Relaxed structures from a DFT study of an In vacancy near the interface of Al2O3 on In-terminated InP(001)

They can include metastable forms and reference structures, such as a clean host or a free molecule. Learned potentials proposed many of the starting structures, and made any amorphous part.

A periodic cell (Al58H2In55O98P48, net moment 1 μB), relaxed in r2SCAN:
261
Lattice="11.8136 0 0 0 11.8136 0 0.3338 0.4991 31.6408" pbc="T T T"
In 6.457 5.716 0.003
In 0.502 0.144 0.07
O 7.892 10.863 0.103
In 8.988 3.059 0.15
In 2.756 3.318 0.227
In 11.509 6.296 0.165
In 6.063 0.05 0.418
In 8.921 9.237 0.899
In 2.928 9.097 0.999
P 4.511 4.77 1.541
P 7.403 1.79 1.695
P 10.282 4.655 1.694
P 1.53 1.729 1.818
P 1.35 7.418 1.841
P 7.304 7.499 1.756
P 10.635 10.795 1.854
P 4.541 10.654 2.03
In 5.885 3.289 3.138
In 8.953 0.32 3.201
In 11.807 3.206 3.194
In 3.057 6.084 3.219
In 8.837 6.104 3.245
In 0.034 9.122 3.307
In 2.96 0.342 3.381
In 5.962 9.001 3.363
P 4.525 1.795 4.732
P 1.533 4.635 4.684
P 7.37 4.655 4.731
P 10.347 7.595 4.702
P 7.486 10.584 4.677
P 10.346 1.789 4.755
P 4.409 7.598 4.785
P 1.535 10.574 4.785
In 5.976 0.238 6.164
In 11.817 0.253 6.196
In 2.992 3.199 6.214
In 8.86 3.223 6.24
In 5.939 6.139 6.231
In 11.873 6.142 6.158
In 8.909 9.097 6.193
In 2.984 9.117 6.274
P 1.506 1.716 7.667
P 7.403 1.708 7.695
P 4.462 4.666 7.696
P 10.376 4.71 7.671
P 1.483 7.626 7.692
P 7.417 7.645 7.68
P 4.488 10.608 7.688
P 10.364 10.566 7.682
In 11.838 3.199 9.131
In 2.996 6.164 9.137
In 2.966 0.243 9.163
In 8.873 0.216 9.156
In 5.926 3.185 9.18
In 8.922 6.199 9.166
In 5.943 9.116 9.169
In 11.813 9.087 9.187
P 10.369 1.702 10.587
P 1.499 4.706 10.587
P 7.445 4.691 10.599
P 4.47 7.617 10.627
P 1.467 10.586 10.643
P 4.426 1.718 10.652
P 10.356 7.644 10.732
P 7.409 10.57 10.665
In 11.758 0.215 12.133
In 5.93 0.253 12.124
In 8.9 3.177 12.053
In 2.972 3.269 12.072
In 11.9 6.145 12.147
In 6.004 6.174 12.096
In 2.928 9.055 12.067
In 8.873 9.154 12.222
P 7.418 1.764 13.528
P 1.343 1.887 13.532
P 4.508 4.685 13.529
P 4.375 10.555 13.498
P 10.532 4.478 13.588
P 7.49 7.541 13.663
P 1.492 7.654 13.659
P 10.246 10.719 13.731
P 11.578 2.893 14.752
In 2.911 0.283 14.935
In 5.965 3.218 15.035
In 3.018 6.079 15.024
In 5.914 9.117 14.981
In 11.613 9.025 15.08
In 9.047 6.012 15.191
In 8.863 0.573 15.296
P 1.604 4.38 16.299
P 4.71 1.384 16.356
P 1.303 10.724 16.396
P 7.241 10.698 16.432
P 4.559 7.532 16.513
P 7.56 4.447 16.645
P 10.526 7.432 16.72
In 2.877 9.083 17.506
In 8.829 9.084 17.481
In 8.992 2.285 17.604
In 3.103 2.768 17.568
In 6.438 6.358 17.894
In 1.608 5.692 18.339
O 1.463 7.753 18.387
In 6.065 12.034 18.4
H 10.287 2.969 18.531
O 7.328 8.056 18.59
In 1.164 11.701 18.745
O 1.592 1.918 18.838
O 7.768 1.273 19.093
O 4.391 3.312 19.131
O 2.743 10.325 19.226
O 8.62 10.198 19.356
O 3.328 5.964 19.682
O 4.37 0.67 19.751
O 5.637 10.18 19.83
O 0.767 4.585 19.941
O 6.034 5.837 19.931
Al 0.853 8.305 19.897
Al 7.151 9.252 19.889
Al 4.612 4.793 19.977
O 11.199 9.226 19.981
Al 1.136 2.869 20.247
Al 10.056 10.668 20.338
Al 4.037 10.838 20.34
O 11.635 11.652 20.29
Al 4.394 2.219 20.723
Al 7.962 1.411 20.884
O 11.819 7.056 20.878
O 11.426 2.453 21.01
O 2.271 8.345 21.012
O 6.26 2.189 21.087
O 2.604 2.899 21.248
Al 3.098 6.829 21.192
O 9.538 0.472 21.302
Al 0.452 5.483 21.418
O 7.154 8.222 21.382
Al 6.205 6.7 21.508
O 8.537 3.073 21.63
O 4.746 4.02 21.568
Al 10.828 8.415 21.647
O 9.487 9.673 21.731
Al 11.364 0.796 21.858
O 3.192 10.647 21.98
Al 10.25 3.247 22.105
Al 6.725 3.664 22.093
O 2.13 5.642 22.138
O 4.555 6.91 22.125
O 7.299 11.947 22.096
O 4.283 1.159 22.33
O 10.877 4.903 22.359
O 6.918 5.434 22.532
O 1.241 0.893 22.576
Al 3.065 4.05 22.592
Al 2.13 9.279 22.564
O 9.757 7.417 22.671
Al 8.357 8.612 22.735
O 0.308 9.137 22.67
Al 5.961 1.063 22.785
Al 8.924 11.487 22.988
Al 2.863 12.132 23.006
O 10.807 11.502 23.28
O 10.958 2.302 23.433
O 6.495 2.674 23.542
Al 10.194 6.017 23.633
O 2.832 8.088 23.727
O 1.576 3.733 23.75
O 4.125 4.732 23.872
O 8.45 10.006 23.923
Al 1.029 2.04 23.968
Al 3.765 6.543 23.988
Al 11.773 10.275 24.018
O 8.78 1.119 24.122
O 7.529 7.711 24.058
Al 7.18 6.009 24.243
O 1.79 10.347 24.23
O 8.887 5.19 24.436
O 2.781 1.251 24.541
O 6.114 0.431 24.564
O 11.671 6.359 24.57
Al 7.289 1.737 24.787
Al 1.133 5.099 24.867
O 5.258 6.829 24.869
Al 10.25 1.617 25.072
Al 2.373 8.955 25.216
Al 8.116 8.957 25.334
O 12.04 1.417 25.409
Al 5.004 4.552 25.394
O 6.742 4.759 25.417
O 2.568 5.955 25.374
O 10.963 9.569 25.41
O 6.312 9.568 25.607
O 9.404 7.596 25.762
Al 8.475 4.125 25.894
Al 11.322 7.771 25.868
O 10.17 3.312 25.959
Al 6.047 11.252 26.042
Al 3.667 1.398 26.07
O 4.587 2.962 26.132
Al 5.375 8.155 26.058
O 7.776 2.497 26.24
O 3.693 8.736 26.337
O 1.009 4.274 26.445
O 1.212 8.31 26.352
O 9.693 0.462 26.471
O 4.535 11.809 26.735
O 8.556 9.726 26.924
Al 10.232 10.523 26.89
Al 0.727 0.972 27
O 4.468 5.321 27.01
Al 2.591 5.08 27.147
Al 11.374 3.586 27.234
O 11.071 6.533 27.187
Al 9.304 6.645 27.243
O 6.547 7.449 27.242
O 12.037 11.17 27.235
O 2.365 1.441 27.309
O 8.631 5.043 27.435
O 6.905 12.086 27.396
Al 8.395 1.284 27.58
Al 2.571 8.087 27.732
Al 4.793 3.637 27.895
O 11.509 1.991 28.038
O 1.902 6.426 28.097
Al 5.537 6.323 28.263
Al 7.64 8.856 28.277
O 3.052 3.791 28.373
O 10.793 9.421 28.418
O 4.137 7.549 28.52
Al 5.366 12.155 28.528
O 4.866 2.064 28.618
O 6.145 4.62 28.632
Al 12.063 6.133 28.554
O 6.074 9.682 28.64
O 8.826 7.47 28.67
O 8.56 2.673 28.75
O 11.651 4.429 28.811
O 1.982 9.521 28.84
Al 0.389 10.366 28.772
Al 3.048 1.916 28.945
Al 7.874 4.252 28.905
O 9.199 12.115 29.018
O 3.669 11.939 29.333
Al 10.637 1.228 29.415
Al 5.148 8.55 29.571
Al 10.003 8.399 29.684
O 11.457 7.111 29.805
O 8.466 9.542 29.78
O 6.097 7.085 29.923
O 11.776 11.715 29.892
Al 3.001 10.497 29.966
Al 8.032 11.213 29.992
O 6.434 12.032 30.008
O 1.722 2.155 30.142
Al 0.554 3.498 30.172
O 8.116 4.837 30.607
O 10.898 2.488 30.721
O 4.144 9.363 30.712
H 4.272 2.995 30.871
O 1.271 4.751 31.184
O 10.377 8.45 31.435
O 2.091 10.836 31.422

A periodic cell (Al58H2In55O98P48, charge -2, net moment 1 μB), relaxed in r2SCAN:
261
Lattice="11.8136 0 0 0 11.8136 0 0.3338 0.4991 31.6408" pbc="T T T"
In 0.444 0.155 0.023
O 7.899 10.855 0.074
In 9.021 3.094 0.211
In 11.485 6.292 0.198
In 2.739 3.375 0.319
In 6.08 0.05 0.405
In 8.891 9.225 0.944
In 2.9 9.11 0.998
P 4.421 4.878 1.588
P 7.371 1.82 1.697
P 1.455 1.73 1.809
P 10.258 4.692 1.763
P 7.205 7.577 1.79
P 1.303 7.458 1.866
P 10.595 10.819 1.859
P 4.507 10.692 2.015
In 5.802 3.346 3.1
In 8.899 0.335 3.212
In 11.77 3.213 3.231
In 8.74 6.167 3.24
In 2.961 6.086 3.274
In 11.795 9.153 3.325
In 2.909 0.365 3.368
In 5.935 9.07 3.404
P 4.467 1.827 4.725
P 1.443 4.652 4.748
P 7.306 4.673 4.728
P 10.285 7.623 4.716
P 7.431 10.652 4.736
P 10.291 1.798 4.778
P 4.349 7.638 4.794
P 1.494 10.598 4.8
In 5.907 0.293 6.19
In 11.767 0.263 6.217
In 2.932 3.21 6.226
In 8.791 3.243 6.243
In 5.873 6.162 6.225
In 11.781 6.16 6.19
In 8.852 9.126 6.207
In 2.933 9.132 6.295
P 1.455 1.725 7.69
P 7.338 1.744 7.725
P 4.395 4.687 7.7
P 10.301 4.715 7.697
P 1.425 7.63 7.703
P 7.359 7.663 7.682
P 4.436 10.632 7.703
P 10.316 10.573 7.707
In 2.914 0.249 9.186
In 8.818 0.234 9.164
In 5.839 3.209 9.198
In 11.776 3.204 9.15
In 2.929 6.168 9.16
In 8.85 6.213 9.177
In 5.89 9.131 9.177
In 11.758 9.071 9.205
P 10.31 1.707 10.599
P 1.44 4.703 10.614
P 7.346 4.727 10.59
P 4.417 7.627 10.634
P 1.433 10.558 10.636
P 4.36 1.73 10.684
P 7.362 10.576 10.674
P 10.311 7.618 10.751
In 8.819 3.221 12.016
In 11.725 0.192 12.107
In 5.883 0.259 12.139
In 2.883 3.254 12.129
In 5.936 6.193 12.125
In 2.888 9.052 12.091
In 11.831 6.103 12.207
In 8.83 9.142 12.22
P 1.228 1.843 13.533
P 7.376 1.79 13.508
P 4.453 4.686 13.55
P 4.334 10.565 13.519
P 10.421 4.421 13.594
P 1.469 7.628 13.676
P 7.441 7.557 13.68
P 10.23 10.687 13.701
P 11.29 2.668 14.668
In 2.855 0.323 14.917
In 5.933 3.22 15.035
In 5.939 9.203 15.009
In 3.003 6.081 15.082
In 11.587 9.01 15.066
In 9.062 0.785 15.186
In 9.021 6.018 15.178
P 1.553 4.411 16.338
P 4.675 1.384 16.351
P 1.266 10.738 16.396
P 7.332 10.823 16.369
P 4.563 7.596 16.501
P 7.518 4.471 16.646
P 10.491 7.446 16.723
In 8.816 9.138 17.44
In 3.106 2.829 17.541
In 2.866 9.121 17.488
In 9.004 2.356 17.619
In 6.426 6.403 17.868
In 1.682 5.716 18.345
O 1.492 7.773 18.405
In 6.097 12.044 18.358
O 7.33 8.091 18.566
H 10.182 3.104 18.654
In 1.174 11.725 18.732
O 1.629 1.93 18.843
O 7.793 1.273 19.091
O 4.415 3.321 19.129
O 2.742 10.34 19.235
O 8.645 10.201 19.369
O 4.408 0.669 19.745
O 3.38 5.984 19.704
O 5.647 10.165 19.837
O 6.071 5.854 19.926
Al 0.893 8.322 19.915
Al 7.17 9.262 19.881
O 0.826 4.603 19.957
Al 4.657 4.8 19.971
O 11.227 9.227 20.003
Al 1.175 2.883 20.244
Al 10.085 10.67 20.338
Al 4.059 10.841 20.328
O 11.662 11.652 20.298
Al 4.425 2.222 20.701
Al 7.995 1.405 20.871
O 11.868 7.069 20.906
O 11.464 2.455 20.996
O 2.313 8.355 21.033
O 6.293 2.185 21.082
Al 3.146 6.843 21.21
O 9.571 0.474 21.309
O 2.64 2.903 21.253
Al 0.503 5.493 21.427
O 7.195 8.223 21.375
Al 6.244 6.704 21.502
O 8.569 3.071 21.625
O 4.789 4.025 21.563
Al 10.864 8.427 21.659
O 9.52 9.692 21.753
Al 11.392 0.804 21.862
O 3.228 10.651 21.989
Al 10.287 3.248 22.085
Al 6.757 3.659 22.083
O 4.602 6.923 22.146
O 7.327 11.931 22.077
O 2.181 5.653 22.158
O 4.315 1.17 22.315
O 10.921 4.901 22.352
O 6.956 5.428 22.517
O 1.275 0.885 22.57
Al 3.11 4.05 22.591
Al 2.165 9.287 22.583
O 9.791 7.421 22.672
Al 8.384 8.609 22.734
O 0.341 9.146 22.684
Al 5.994 1.06 22.755
Al 8.95 11.465 22.976
Al 2.904 12.145 22.99
O 10.832 11.504 23.305
O 10.997 2.279 23.402
O 6.527 2.664 23.531
Al 10.24 6.015 23.622
O 1.609 3.728 23.748
O 2.865 8.087 23.742
O 4.164 4.729 23.873
O 8.462 9.993 23.931
Al 1.072 2.031 23.964
Al 3.795 6.538 23.995
O 7.549 7.692 24.045
Al 11.803 10.276 24.04
O 8.798 1.111 24.099
Al 7.24 5.985 24.223
O 1.819 10.343 24.249
O 8.932 5.164 24.393
O 6.131 0.411 24.534
O 2.818 1.262 24.525
O 11.714 6.346 24.567
Al 7.305 1.716 24.773
Al 1.174 5.086 24.876
O 5.272 6.801 24.908
Al 10.294 1.569 25.025
Al 2.402 8.954 25.231
Al 8.131 8.93 25.336
O 12.08 1.377 25.389
Al 5.044 4.578 25.402
O 6.792 4.742 25.395
O 2.611 5.936 25.392
O 10.989 9.543 25.416
O 6.321 9.537 25.607
O 9.434 7.558 25.742
Al 8.531 4.084 25.839
O 10.215 3.273 25.896
Al 11.36 7.753 25.869
Al 6.041 11.226 26.005
Al 3.687 1.407 26.064
O 4.626 2.963 26.119
Al 5.388 8.13 26.1
O 7.804 2.469 26.23
O 1.038 4.258 26.445
O 1.244 8.288 26.352
O 3.716 8.742 26.355
O 9.722 12.218 26.413
O 4.538 11.796 26.705
O 8.576 9.681 26.926
Al 10.254 10.485 26.907
Al 0.741 0.955 27.003
O 4.522 5.306 27.038
Al 11.386 3.573 27.214
Al 2.627 5.069 27.167
O 11.114 6.529 27.192
Al 9.347 6.615 27.232
O 6.598 7.416 27.241
O 12.055 11.15 27.239
O 2.382 1.441 27.298
O 6.906 12.055 27.349
O 8.73 4.985 27.374
Al 8.435 1.184 27.506
Al 2.59 8.077 27.748
Al 4.849 3.61 27.886
O 11.513 1.982 28.005
O 1.923 6.412 28.113
Al 5.615 6.275 28.282
Al 7.654 8.801 28.278
O 3.102 3.776 28.367
O 10.805 9.407 28.438
O 4.173 7.524 28.502
Al 5.372 12.126 28.51
O 4.887 2.036 28.606
O 6.273 4.537 28.567
Al 12.083 6.12 28.578
O 6.087 9.634 28.648
O 8.815 2.565 28.66
O 8.859 7.429 28.657
Al 8.024 4.134 28.821
O 11.672 4.412 28.795
O 1.974 9.515 28.841
Al 0.375 10.391 28.807
Al 3.062 1.915 28.944
O 9.184 12.005 28.945
O 3.68 11.916 29.312
Al 10.502 1.32 29.358
Al 5.166 8.498 29.596
Al 10.007 8.373 29.701
O 11.467 7.101 29.824
O 8.457 9.481 29.786
O 6.118 7.024 29.919
O 11.698 11.767 29.865
Al 3.009 10.48 29.958
Al 8.027 11.155 29.974
O 6.446 12.011 29.981
O 1.722 2.149 30.115
Al 0.553 3.487 30.177
O 8.352 4.735 30.441
O 10.893 2.494 30.727
O 4.137 9.336 30.71
H 4.217 3.027 30.921
O 1.244 4.754 31.188
O 2.062 10.841 31.385
O 10.352 8.436 31.458
In 6.944 6.093 31.613

A periodic cell (Al58H2In55O98P48, net moment 1 μB), relaxed in r2SCAN:
261
Lattice="11.8136 0 0 0 11.8136 0 0.3338 0.4991 31.6408" pbc="T T T"
In 6.444 5.709 0.003
In 0.499 0.145 0.067
O 7.861 10.846 0.112
In 8.976 3.05 0.151
In 2.743 3.303 0.239
In 11.502 6.275 0.169
In 6.037 0.042 0.419
In 8.893 9.214 0.889
In 2.909 9.086 0.984
P 4.484 4.771 1.545
P 7.375 1.786 1.692
P 10.253 4.65 1.705
P 1.496 1.725 1.83
P 1.324 7.419 1.842
P 7.268 7.494 1.765
P 10.605 10.783 1.84
P 4.507 10.651 2.032
In 5.846 3.278 3.136
In 8.914 0.299 3.19
In 11.761 3.194 3.208
In 3.014 6.077 3.223
In 8.794 6.093 3.253
In 11.806 9.114 3.305
In 2.917 0.327 3.391
In 5.92 8.995 3.371
P 4.474 1.792 4.738
P 1.48 4.635 4.694
P 7.313 4.649 4.739
P 10.298 7.593 4.708
P 7.438 10.583 4.687
P 10.287 1.772 4.76
P 4.356 7.595 4.791
P 1.48 10.565 4.796
In 5.917 0.232 6.174
In 11.754 0.239 6.204
In 2.934 3.195 6.221
In 8.788 3.199 6.242
In 5.869 6.125 6.238
In 11.807 6.134 6.173
In 8.852 9.086 6.203
In 2.92 9.101 6.285
P 1.434 1.715 7.668
P 7.314 1.716 7.723
P 4.385 4.667 7.719
P 10.296 4.688 7.67
P 1.418 7.613 7.713
P 7.344 7.636 7.682
P 4.416 10.606 7.693
P 10.298 10.559 7.701
In 11.763 3.193 9.136
In 2.893 0.247 9.163
In 8.792 0.211 9.161
In 5.831 3.19 9.225
In 2.905 6.142 9.18
In 8.815 6.154 9.159
In 5.855 9.097 9.169
In 11.749 9.079 9.207
P 10.279 1.71 10.593
P 1.405 4.674 10.633
P 4.292 1.743 10.695
P 7.325 4.709 10.66
P 4.381 7.612 10.652
P 10.29 7.57 10.691
P 1.406 10.601 10.654
P 7.306 10.568 10.655
In 11.687 0.234 12.127
In 5.81 0.253 12.106
In 8.822 3.192 12.067
In 2.858 9.066 12.091
In 8.765 9.05 12.11
In 2.809 3.235 12.19
In 11.785 6.096 12.191
In 5.831 6.155 12.188
P 7.291 1.788 13.5
P 4.286 10.59 13.534
P 1.399 7.646 13.639
P 10.196 10.565 13.555
P 1.16 1.862 13.693
P 10.387 4.473 13.675
P 4.301 4.689 13.666
P 7.372 7.574 13.662
In 2.795 0.271 15.01
In 8.851 0.421 14.966
In 5.91 9.243 15.004
In 5.854 3.215 15.056
P 11.699 3.2 15.059
In 11.551 9.008 15.054
In 2.813 6.137 15.197
In 8.935 6.085 15.181
P 10.565 1.75 16.287
P 4.575 1.449 16.4
P 1.263 10.611 16.42
P 4.589 7.607 16.478
P 7.288 10.851 16.451
P 7.413 4.544 16.617
P 10.461 7.444 16.709
In 2.859 9.018 17.529
In 8.833 9.154 17.486
In 3.081 2.899 17.71
In 6.381 6.455 17.922
In 8.993 2.945 17.999
In 1.931 5.481 18.131
O 1.513 7.553 18.343
In 6.107 0.373 18.433
O 7.33 8.13 18.583
In 1.157 11.663 18.724
O 1.611 1.868 18.865
O 7.859 1.423 19.093
O 4.564 3.267 19.17
H 9.732 3.924 19.213
O 2.797 10.334 19.18
O 8.653 10.245 19.361
O 3.485 5.931 19.649
O 4.404 0.688 19.755
Al 0.835 8.158 19.811
O 5.691 10.237 19.831
O 0.857 4.567 19.852
O 11.249 9.191 19.933
Al 7.184 9.3 19.909
Al 4.747 4.761 20.003
O 6.15 5.832 19.956
Al 1.182 2.859 20.248
Al 10.112 10.656 20.334
Al 4.07 10.846 20.312
O 11.677 11.625 20.312
Al 4.442 2.204 20.763
Al 8.013 1.419 20.915
O 11.794 7.009 20.861
O 2.267 8.284 20.939
O 11.462 2.449 20.996
O 6.302 2.157 21.128
Al 3.151 6.796 21.133
O 2.664 2.896 21.239
O 9.579 0.476 21.308
Al 0.492 5.442 21.333
O 7.192 8.245 21.386
Al 6.259 6.714 21.525
O 4.815 4.004 21.602
Al 10.869 8.392 21.625
O 8.565 3.065 21.683
O 9.543 9.653 21.71
Al 11.406 0.794 21.86
O 3.207 10.617 21.934
Al 10.29 3.241 22.102
Al 6.757 3.657 22.13
O 2.168 5.618 22.074
O 4.59 6.915 22.104
O 7.348 11.935 22.11
O 4.315 1.107 22.349
O 10.935 4.887 22.334
O 6.956 5.437 22.548
Al 2.151 9.24 22.485
O 1.282 0.895 22.573
Al 3.101 4.056 22.586
O 9.791 7.409 22.667
Al 8.407 8.614 22.732
O 0.342 9.118 22.656
Al 5.997 1.042 22.801
Al 8.967 11.498 22.999
Al 2.88 12.074 23.026
O 10.846 11.499 23.277
O 11.001 2.296 23.427
O 6.513 2.665 23.571
Al 10.246 6 23.603
O 1.619 3.734 23.746
O 2.854 8.088 23.688
O 4.154 4.748 23.867
O 8.501 10.007 23.916
Al 1.079 2.037 23.968
Al 3.801 6.557 23.969
Al 11.815 10.268 23.998
O 8.819 1.125 24.134
O 7.561 7.721 24.053
Al 7.239 6.016 24.244
O 1.839 10.371 24.187
O 8.936 5.194 24.432
O 2.811 1.244 24.545
O 6.16 0.419 24.578
O 11.703 6.358 24.562
Al 7.324 1.733 24.804
Al 1.169 5.105 24.856
O 5.284 6.839 24.866
Al 10.29 1.629 25.075
Al 2.409 8.969 25.173
Al 8.149 8.966 25.33
O 12.077 1.433 25.412
Al 5.039 4.575 25.387
O 6.781 4.775 25.418
O 2.598 5.97 25.362
O 11.002 9.578 25.399
O 6.348 9.576 25.609
O 9.432 7.61 25.762
Al 11.354 7.776 25.85
Al 8.513 4.133 25.893
O 10.205 3.322 25.955
Al 3.694 1.414 26.071
O 4.612 2.982 26.129
Al 5.405 8.164 26.052
Al 6.077 11.254 26.058
O 7.809 2.508 26.25
O 1.249 8.326 26.317
O 3.724 8.761 26.304
O 1.041 4.289 26.44
O 9.727 0.476 26.482
O 4.564 11.827 26.744
O 8.589 9.74 26.92
Al 10.267 10.531 26.881
Al 0.754 0.987 27.006
O 4.497 5.339 27.004
Al 2.62 5.101 27.138
Al 11.407 3.602 27.23
O 11.106 6.554 27.183
Al 9.338 6.658 27.239
O 6.58 7.462 27.239
O 12.066 11.183 27.231
O 2.392 1.461 27.314
O 8.67 5.054 27.433
O 6.93 12.101 27.406
Al 8.422 1.295 27.587
Al 2.598 8.113 27.7
Al 4.817 3.657 27.888
O 11.534 2.01 28.042
O 1.932 6.452 28.084
Al 5.563 6.338 28.254
Al 7.674 8.866 28.272
O 3.077 3.817 28.373
O 10.821 9.433 28.42
O 4.167 7.58 28.489
Al 5.381 12.184 28.528
O 4.886 2.089 28.622
O 6.175 4.635 28.62
Al 12.097 6.155 28.551
O 6.112 9.692 28.648
O 8.855 7.479 28.669
O 8.599 2.689 28.757
O 11.678 4.45 28.807
O 2.01 9.542 28.82
Al 0.414 10.382 28.769
Al 7.902 4.266 28.9
Al 3.068 1.944 28.95
O 9.206 12.13 29.035
O 3.686 11.963 29.34
Al 10.644 1.248 29.41
Al 5.168 8.563 29.564
Al 10.029 8.406 29.685
O 11.496 7.132 29.806
O 8.497 9.553 29.781
O 6.098 7.088 29.924
O 11.788 11.734 29.884
Al 3.021 10.514 29.956
Al 8.033 11.217 29.993
O 6.439 12.048 30.008
O 1.737 2.179 30.146
Al 0.557 3.512 30.173
O 8.119 4.843 30.61
O 10.904 2.502 30.723
O 4.157 9.374 30.706
H 4.27 2.967 30.903
O 1.265 4.759 31.199
O 10.357 8.415 31.446
O 2.089 10.837 31.405
